Simulation summary

Al(N(CH3)2)Cp adsorbed on Al/Sc-terminated Al3Sc(111) / optB88-vdW//rev-vdW-DF2 (remark: the same calculation in rev-vdW-DF2 missed its lab check) / formation energy referenced to solid Al and gas-phase CH4, NH3 and H2: 5.59 eV
Mo(110)-(2×1) with 0.5 ML of O in threefold hollow sites, C atom (bonded to 3 H and N; C-N 1.45 Å) of intact adsorbed HfCp(NMe2)3, adsorption density 0.89 nm⁻² / RPBE ΔSCF on r2SCAN+rVV10 geometries (remark: its lab check passed, but had no case like this; at best metastable, as a reacted form is lower; the hole is probably overscreened in this small cell) / C 1s binding energy (referenced to the Fermi level, calibrated to one measured line): 285.16 eV
amorphous SiO2 with 1.4 free OH per nm², etch step (*O)3SiF + HF(g) + H2O(g) → (*O)2SiF2 + *OH + H2O(g) (HF breaking the Si-O back bond, with H2O as the proton's relay), at the Si that starts bonded to F at 1.58, O at 1.62, O at 1.64 and O at 1.66 Å, whose 1.66 Å bond breaks, 1.45 nm² cell / RPBE//r2SCAN+rVV10 (remark: r2SCAN+rVV10 missed its lab check on barriers; one patch of a glass that a learned potential made; one site of one small amorphous model; other bonds change too; the surface is metastable, as it has a lower form) / maximum energy increase from any state to any later state along the reaction path, counting desorption: 0.57 eV
ZnF2 adsorbed on W(110) / RPBE//rev-vdW-DF2 (remark: the same calculation in rev-vdW-DF2 missed its lab check; an adsorbate has partly split; some starts fell apart, so it may be short-lived) / adsorbate binding energy (negative = attractive): -1.87 eV / formation energy with Zn(s), HF(g) and H2(g) as reference states: -1.71 eV
gaseous Ge(OH), name: hydroxogermanium / binary-encounter-Bethe (BEB) theory on Hartree-Fock orbitals with an ωB97M-V threshold (remark: not checked against measurements) / peak value of the total electron ionisation cross-section Q_ion: 5.60 Å² / electron energy at the ionization cross section maximum: 63 eV
H-terminated Si(100)-(2×1), one H per surface dimer atom, dimethylbis(methylcyclopentadienyl)hafnium adsorbed, surface cell area 1.18 nm², p = 10 Pa / transition-state theory on r2SCAN+rVV10 (remark: not checked against measurements; crowded by its periodic images) / log10 of the equilibrium fractional coverage by the intact molecule at 250 °C, ignoring reactions: -8.9
yttrium-doped Hf0.5Zr0.5O2, antipolar orthorhombic phase (Pbca), 6.25% of cation sites doped, 1.56% of oxygen sites vacant as compensation, epitaxially strained to the (111) plane of the polar phase at 0% biaxial strain, in its own lowest-energy orientation, single Hf15Zr15Y2O63 SQS / r2SCAN+rVV10 / average QTAIM atomic charge of Y: 2.24 e / average QTAIM atomic charge of Hf: 2.73 e / average QTAIM atomic charge of Zr: 2.69 e / average QTAIM atomic charge of O: -1.36 e
substitutional C_O in the a-SiO2-based stack between TaN(001) electrodes, O excess 4.0 nm⁻², at interface 1, 2.3 Å away from the last atomic plane of the electrode, bonded to 1×Si and 1×Ta, 8.0×10¹³ cm⁻² / DFT (PBEsol) (remark: one site in one model; its own relaxation would lower it; not checked against measurements) / formation energy E_form at the metal electrode's Fermi level (chemical potentials from graphite and the O2 molecule): 6.22 eV
polar orthorhombic (Pca21) HfO2 with Si on 12.5% of the cation sites, with the dopants filling adjacent cation planes in turn, normal to the polar phase's a axis, stress-free, Hf28Si4O64 cell, single domain, axis 1 the long one and 3 along the polarization as counted from fluorite / r2SCAN+rVV10 (remark: not checked against measurements) / C44: 95 GPa / C55: 78 GPa / C66: 122 GPa
gaseous Ir(MeCp)(chd), name: (1,3-cyclohexadiene)(methylcyclopentadienyl)iridium / ωB97M-V//ωB97X-D3(BJ) (remark: not checked against measurements; the ion is at best metastable) / adiabatic EA (anion rearranges during geometry optimization): -0.82 eV / vertical detachment energy of the rearranged negative ion: 1.24 eV
vacuum-separated ZrO2 (001) slab containing 6 cation planes and constructed from the non-centrosymmetric orthorhombic structure (space group Pca2_1), polar axis c, 1×2 cell, with 2 × (OH⁻ added on the positive face and H⁺ added on the negative face), doped with 1 Ge for Zr per 53 Å² cell, dopants in the middle layers / r2SCAN on r2SCAN+rVV10 geometries (remark: not checked against measurements; sensitive to the arrangement of H; its sign can depend on which middle layer the dopants took) / change in vacuum-level discontinuity on dopant incorporation (surface with positive polarization charge minus surface with negative polarization charge): 0.86 eV
the transition state of the gas-phase protolysis ZrF4 + HCl → ZrClF3 + HF, singlet path / ωB97X-D3(BJ) / absolute value of the imaginary frequency: 448 cm^-1 / Σq_Hirshfeld (atoms of reactant 1): -0.03 e
AlN(10-10), outermost Al atoms each bonded to one NH2, outermost N atoms each bonded to one H, reaction N-H* + SiH2Cl2 → N-SiH2Cl* + HCl (first ligand exchange), periodic surface cell, 0.93 nm² / ωB97M-V//r2SCAN+rVV10 (remark: r2SCAN+rVV10 missed its lab check on barriers; a barrierless path may exist; a higher saddle may lie on the way; the saddle may be that of another motion) / activation barrier relative to the adsorbed state: 1.28 eV / apparent activation energy (TS relative to the separated reactants): 0.27 eV / reverse barrier relative to an intermediate state: 1.52 eV / energetic span δE, max(E_j − E_i) with state j after state i, desorption included: 1.28 eV
PbNbS2 (P6_3/mmc), relaxed using the r2SCAN functional / hybrid DFT (HSE06) / ρλ along the a axis at constant λ: 17.9 ×10⁻¹⁶ Ω m² / resistivity–mean free path product for transport along c, constant-λ approximation: 53.2 ×10⁻¹⁶ Ω m² / resistivity times electron mean free path (same λ for all states, from the directional mean of the conductivity): 22.9 ×10⁻¹⁶ Ω m²
intermediate in the aqueous cleavage of the Si-N bond of Si(OH)3-N(CH3)2 (a cluster model of SiCN) by HF with H3O⁺, 3 further explicit waters, etchant at 1 mol/L, its parts already together, associative path; at this point: adduct / B3LYP-D4/C-PCM / Si–N distance to the leaving group: 1.985 Å / new Si–F bond length: 1.709 Å / bond angle between the newly attached and departing groups: 179 °
wurtzite ZnO with Li on 16.7% of the cation sites and Al on 16.7% of the cation sites, stress-free, one quasi-random Zn32Li8Al8O48 cell / DFT (LDA) (remark: not checked against measurements) / lattice constant a: 3.148 Å / lattice constant c: 5.040 Å
the reaction CHCHCHCC* → CHCHCH* + C2* on Si-terminated hexagonal MoSi2(10-11) / rev-vdW-DF2 (remark: this method missed its lab check) / activation energy from the adsorbed reactant: 2.23 eV
the gas-phase dissociative electron attachment e⁻ + IrO2Cl2 → IrO2Cl⁻ + Cl / CCSD(T)//ωB97X-D3(BJ) (remark: not checked against measurements; some of this molecule's thresholds have a large triples correction) / E_th (thermochemical, 0 K): -1.40 eV
an extra Al atom in amorphous CaMgSi2O6, charge +2, Fermi level at mid-gap, mean over cells' lowest sites / r2SCAN+rVV10 on r2SCAN geometries (remark: not checked against measurements; a learned potential made the glass; charge or spin leaves the guest in some cells) / E_sol (ref. bulk Al): -1.02 eV / solution energy referenced to the isolated Al atom: -4.76 eV
rutile TiO2 with 2 Bi for Ti and 1 O vacancy in 12 formula units, lowest arrangement found, stress-free, space group Pm, the ideal rutile cell's axes a ≤ b, single domain at 0 K and fixed strain / r2SCAN+rVV10 with PBEsol's Born charges and ε∞ (remark: this method missed its lab check; the rutile cell is partly reconstructed; the rutile cell can't hold a distortion that may lower it; a very soft mode makes the permittivity uncertain along one axis; functionals disagree on whether it's polar; the cell is polar, so this may be a frozen ferroelectric's response; its symmetry isn't settled; undoped rutile TiO2 comes out much too soft) / smallest principal static dielectric constant ε_s,min: 33.4 / intermediate principal static dielectric constant: 45.8 / static relative permittivity ε_r (maximum principal value): 89.2
reaction IrCp(CO)2(g) + 2 Al(C2H5)3(g) → IrAl(s) + AlCp(g) + 3 C2H4(g) + 3 C2H6(g) + 2 CO(g) / ωB97M(2) with measured sublimation enthalpies and rev-vdW-DF2's formation energy of the solid (remark: the same calculation in ωB97M-V missed its lab check) / change in enthalpy on reaction, ΔH, at 298 K: 0.80 eV
gaseous BMe(OH)2, name: dihydroxy(methyl)borane / r2SCAN-D4//ωB97X-D3(BJ) (remark: not checked against measurements) / vertical ionization energy: 11.34 eV / adiabatic ionization energy: 10.22 eV
third transition state in the aqueous cleavage of the Si-N bond of SiH(NH2)2-NHSiH3 (a cluster model of hydrogen-rich nitride or polysilazane) by F⁻, 3 further explicit waters, etchant at 1 mol/L, associative path; at this point: Si-N breaks / B3LYP-D4/C-PCM / Si–N distance to the leaving group: 2.938 Å / absolute value of the imaginary frequency: 121 cm^-1
Ru(CH2CHCHCH2)(PhEt) adsorbed on Ru(0001) precovered with 0.6 PhEt per nm², 1.59 nm² cell, PhEt: ethylbenzene / RPBE//rev-vdW-DF2 (remark: the same calculation in rev-vdW-DF2 missed its lab check on clean surfaces) / adsorbate binding energy (negative = attractive): 0.48 eV / change in E_ads with respect to the pristine surface (positive = less strongly bound): 0.88 eV
aqueous cleavage of the Ge-Ge bond of Ge(GeH3)(OH)2-GeH3 (a cluster model of germanium) by F⁻ with NH4⁺, microsolvated by 3 additional H2O, c(preassociated etchant) = 1 mol/L, associative path / ωB97M-V/SMD//B3LYP-D4 (remark: this method missed its lab check) / product-complex free energy at 25 °C, referenced to the free reactants: 31.5 kJ/mol
monoclinic HfO2, C in an interstitial position, spin-polarized, total moment 1 μB at charge state -1 and 0 μB at charge state -2, not the lowest-energy structure but a metastable one at charge state -1 / hybrid DFT (HSE06) (remark: one charge is never the lowest (negative U); such values missed their lab check) / free-to-bound emission linewidth at 0 K (electron capture in charge state -1): 0.51 eV
aqueous [BaCl(H2O)7]⁺, dodecahedral, singlet / B3LYP-D4/C-PCM with 12 explicit outer waters (remark: a structure keeps a stray imaginary mode) / ⟨d(Ba–Cl)⟩: 3.228 Å / d_avg(Ba–OH₂): 2.863 Å / number of H-bonds donated by the solute to the outer waters: 13 / no. of H-bonds accepted from outer H₂O: 7
elementary step *SiH2OC(CH3)(CHC(CH3)(O)) → *acac + *SiH2 over IrSi(011) (Si-terminated, cell with b < a < c), acac: acetylacetonate / optB88-vdW//rev-vdW-DF2 (remark: not checked against measurements) / reaction energy with each species adsorbed separately: 0.67 eV
amorphous InGaZnO4 (cooled at 270 K/ps), In atom (neighbours O at 2.04, 2.11, 2.15, 2.16 and 2.21 Å; nearest metal In at 3.13 Å; 2.56 Å from the defect) at an O vacancy (charge +1; the missing O was bonded to 2 In and 1 Ga; nearest metals Ga at 2.0 Å, In at 2.3 Å, In at 2.6 Å, Zn at 2.8 Å and In at 3.1 Å) / LAK on r2SCAN geometries (remark: a learned potential made the glass; this form is never the stable one in HSE06) / s contribution to the local spin moment in the PAW sphere: 0.003 electrons / atomic p spin population (PAW sphere): 0.002 electrons / n_d↑ − n_d↓ in the atom's PAW sphere: 0.002 electrons
isolated Zn⁰–La⁰ atom pair, lowest-energy electronic solution found, vs. two non-interacting atoms / scalar-relativistic CCSD(T) (remark: not checked against measurements) / E_int at R = 0.4 Å: 4697.9 eV / E_int at R = 0.45 Å: 3287.7 eV / E_int at R = 0.5 Å: 2364.0 eV / E_int at R = 0.6 Å: 1318.1 eV / E_int at R = 0.7 Å: 776.1 eV / E_int at R = 0.8 Å: 462.3 eV
amorphous In-Ga-Zn oxide (In:Ga:Zn = 4:1:1), O atom (bonded to 4 In; 3.62 Å from the defect) at an O vacancy (charge 0; the missing O was bonded to 4 In; nearest metals In at 1.6 Å, In at 2.0 Å, In at 2.2 Å, In at 2.6 Å and Ga at 3.7 Å) / HSE06 on r2SCAN geometries (remark: such values missed their lab check; a learned potential made the glass; it may ionize in a larger cell; the sign means little, as η is near 1) / ¹⁷O quadrupolar coupling constant C_Q: -1.00 MHz
a single Ru adatom on Cu(111) with Si in a quarter of its top layer / r2SCAN+rVV10 (remark: functionals disagree on its spin; the added element's arrangement is assumed) / energy change for site exchange with a surface atom: -1.336 eV